First-principles data

Formula; Space group; Case; Method; Remark; Result
orthorhombic CdSiN2; Pna21; (010) surface, 10.0-Å-thick slab; DFT-HSE06; -; "mean distance to the nearest neighbour 1.831 Å; distance between the film's outermost nuclei 8.991 Å; shortest distance between two atoms 1.648 Å"
Mn2FeB2; P4/mbm; -; DFT-r2SCAN; -; "lattice constant a 5.484 Å; lattice constant c 2.969 Å"
Au4Ag3Bi; Pmma; Cd substituting for Au (site 1 of 2), 1 in 16; r²SCAN+SOC; -; density of states within about 0.4 eV of the Fermi level 0.287 states/eV per atom
rhombohedral HfSnPtSe6; R3; sheet, 1L nanosheet; SOGGA; -; electron affinity 4.8 eV
monoclinic Ca2ZnCdAs2; P2/m; -; DFT-PBEsol; -; energy of formation -0.7 eV per atom
rhombohedral LiBa2RuO6; R-3m; -; DFT-PBEsol; -; "density of states within about 0.4 eV of the Fermi level 0.490 states/eV per atom; spin polarisation near the Fermi level 26.26 %; largest spin moment on one atom 0.471 μB"
V6Fe7; R-3m; -; DFT-r2SCAN; doubtful; "lattice constant a 4.674 Å; lattice constant c 25.26 Å; density 7.260 g/cm³; mean distance to the nearest neighbour 2.412 Å; shortest distance between two atoms 2.272 Å"
trigonal VCl3; P-31m; sheet, number of layers: 2; DFT-r2SCAN; -; largest spin moment on one atom 1.817 μB